| Compound | Symmetry | Case | Functional | ΔEf [eV atom⁻¹] | expt. |
|---|---|---|---|---|---|
| AcKTe2 | R-3m, rhombohedral | - | r2SCAN+rVV10 | -1.8 | - |
| LuNi4As2 | P42/mnm | - | r2SCAN meta-GGA | -0.6 | - |
| C3Sc3Ta | R3m, rhombohedral | - | r2SCAN+rVV10 | -0.7 | - |
| TiCoGe | F-43m | - | r2SCAN meta-GGA | -0.5 | - |
| CaO4Ta2 | Pmm2, orthorhombic | - | r2SCAN meta-GGA | -2.8 | - |
| Cu6GeMoS8 | F-43m, cubic | - | r2SCAN meta-GGA | -0.4 | - |
| W10Mo5Tc3SnBi | Amm2 | no spin | r2SCAN+rVV10 | 0.0 | - |
| NPTi2 | P63/mmc, hexagonal | - | r2SCAN meta-GGA | -1.6 | - |
| Fe2RhPd | P4mm | - | r2SCAN meta-GGA | -0.1 | - |
| Cs2Sb3Sn2V3 | R-3m, rhombohedral | - | r2SCAN+rVV10 | -0.3 | - |
| Zn2InAl3Se8 | P-4 | - | r2SCAN+rVV10 | -0.9 | - |
| O1-NiO2 | P-3m1 | - | r2SCAN+U+rVV10 | -0.7 | - |
| PdPt3Sn4 | P-3m1 | - | r2SCAN meta-GGA | -0.6 | - |
| SSe8 | C2, monoclinic | - | r2SCAN+rVV10 | 0.0 | - |
| BiKLiNaO4 | P2/c, monoclinic | - | r2SCAN+rVV10 | -1.6 | - |
| ZnC2O4·2H2O | C2/c, monoclinic | - | r2SCAN meta-GGA | -1.2 | - |
| BeCN2 | I-4m2, tetragonal | - | r2SCAN meta-GGA | -0.5 | - |
| VP2O7 | P-1 | - | r2SCAN+U | -2.5 | - |
| Be5Cu15Mg13 | P3m1, trigonal | - | r2SCAN meta-GGA | -0.1 | - |
| B5C2N3Na2 | C2, monoclinic | - | r2SCAN meta-GGA | -0.8 | - |
| Al27Mn18Si8 | P4mm, tetragonal | no spin | r2SCAN meta-GGA | -0.1 | - |
| Fe3Au2 | I4/mmm | - | r2SCAN meta-GGA | 0.0 | - |
| Zr12Sn2WTcO32 | Fmm2 | - | r2SCAN meta-GGA | -3.2 | - |
| spinel Al2HgS4 | - | - | r2SCAN meta-GGA | -1.0 | - |
| MgZnO2 | I-42d | - | r2SCAN meta-GGA | -2.2 | - |
| As4Cu2Ga5InS4 | P-4m2, tetragonal | - | r2SCAN meta-GGA | -0.5 | - |
| molybdenum trioxide (MoO3) | P63/m, hexagonal | - | r2SCANh | -2.0 | MoO3 (molybdite, Pnma): formation enthalpy -745.2 kJ/mol (298 K) |
| IrLa3Sb5 | P63/mcm, hexagonal | - | r2SCAN+rVV10 | -0.9 | - |
| PtScTe | P-3m1, trigonal | - | r2SCAN meta-GGA | -1.0 | - |
| chalcopyrite CaGeN2 | - | - | r2SCAN meta-GGA | -0.8 | - |
| AuIn2KS3Se | P3m1, trigonal | - | r2SCAN+rVV10 | -0.8 | - |
| Sn3Se | Pmm2 | - | r2SCAN+rVV10 | -0.2 | - |